Simulation summary

PtPd2Li3 (P-3m1) by r²SCAN -> mass density 8.69 g/cm3, energy relative to competing phases 7 meV/atom, crystal binding energy relative to isolated atoms 3.58 eV/atom, DOS(E_F) 0.30 per eV per atom
Sn2NaP2 (P-3m1) by r2SCAN+rVV10 -> net spin moment 0.00 μB/atom
Mg2P2Se6 (R-3) by HSE06 -> theoretical smallest direct gap 2.92 eV
LuCI (C2/m) by r2SCAN+rVV10 -> spectral width of the transparent region above the lowest plasmon frequency 0.74 eV, width of the energy window where the principal components of Re ε differ in sign 1.83 eV, CIELAB chroma 21, L* value 55, CIELAB a* 17, CIELAB b* 12
ThSnSb (P4/nmm) by r2SCAN+rVV10 -> mass density 8.95 g/cm3, energy relative to competing phases 31 meV/atom, crystal binding energy relative to isolated atoms 4.98 eV/atom, DOS(E_F) 0.60 per eV per atom
ordered RaSr0.5Ca0.5 (F-43m) by linear response in PBEsol -> EPC constant λ 0.41
Hg6LuLi (P-6m2) by r²SCAN -> net spin moment 0.00 μB/atom
CuSrH (R-3m) by r²SCAN -> ΔH_f -0.26 eV/atom
Pt3Al5Si (P4/nmm) by r²SCAN -> mass density 8.18 g/cm3, energy relative to competing phases 30 meV/atom, crystal binding energy relative to isolated atoms 5.30 eV/atom, DOS(E_F) 0.37 per eV per atom
In4SiO4 (I41/a) by G0W0 from r2SCAN (with r2SCAN's spin-orbit coupling added) -> theoretical lowest direct G₀W₀ quasiparticle gap including SOC 1.21 eV, theoretical difference between the direct and fundamental band gaps (G0W0+SOC) 0.24 eV
Li4MoB4 (P-3m1) by PBEsol -> logarithmic average phonon frequency ω_log 32.5 meV, clean-limit London penetration depth 44 nm, superconducting coherence length in the clean limit 674 nm, Fermi-surface variation of the superconducting energy gap Δ 215 %, product λ⟨ω²⟩ of EPC constant and mean square phonon frequency 969 meV²
Hg2Mn4Sr3P6 (C2/m) by r2SCAN+rVV10 -> net spin moment 0.00 μB/atom
Lu6CaRb7F27 (Immm) by r²SCAN (remark: without LO-TO splitting) -> highest-frequency Γ mode without LO–TO splitting 544 cm⁻¹
PdK2CsF5 (P4/mbm) by HSE06 -> ΔH_f -2.42 eV/atom
rock-salt InSb (Fm-3m) by r2SCAN+rVV10 -> fraction of incident solar radiation absorbed by a flat surface 24 %, localized surface plasmon resonance quality factor −ε_1/ε_2 at 633 nm 0.73, R(633 nm) 78 %, daylight transmittance at a film thickness of 10 nm 12 %, ΔR between polarizations at 633 nm 0 points
high-temperature LiBH4 by r2SCAN, static, by perturbation theory -> maximum static SHG coefficient for parallel polarizations 0.11 pm/V, static Kurtz–Perry effective NLO coefficient d_KP 0.10 pm/V
La2ThIn (P4/mmm) by r2SCAN+rVV10 -> cell volume per atom 31.0 Å³ per atom
TlPt2Y2 (P4/mbm) by r²SCAN -> cell volume per atom 22.2 Å³ per atom
SnPd6MgB (F-43m) by r²SCAN -> α_V/3 at 300 K (r2SCAN, full QHA) 15.9 ppm/K, fraction of the positive thermal expansion cancelled by negative-Grüneisen phonons at 300 K (r2SCAN) 0.0 %
Pd2Ca3H7 (I4/mmm) by r2SCAN+rVV10 -> spin polarization of the current (negative for minority spin) 0.0 %, Fermi velocity (RMS average) 8.52 10⁵ m/s, minimum directional plasma frequency 0.14 eV, ρ × λ 28.8 10⁻¹⁶ Ω m², resistivity times electron mean free path along the axis where the product is smallest 19.2 10⁻¹⁶ Ω m², ω_p (maximum over directions) 4.89 eV
LiPt2Ga4 (R-3m) by r²SCAN -> width of the energy window where the principal components of Re ε differ in sign 0.00 eV, CIELAB chroma 21, L* value 80, CIELAB a* 8, CIELAB b* 19, lowest of the three principal plasma energies 7.71 eV
CoNiLi2O4 (P2/m) by r2SCANh -> theoretical smallest direct gap 1.54 eV, mass density 5.04 g/cm3
Nb2KCl11 (P-1) by r2SCAN+rVV10 -> cell volume per atom 26.4 Å³ per atom
NaLi(NO3)2 (Pc) by r2SCAN, of the electrons alone, at long wavelengths -> optical index n 1.533, birefringence magnitude 0.238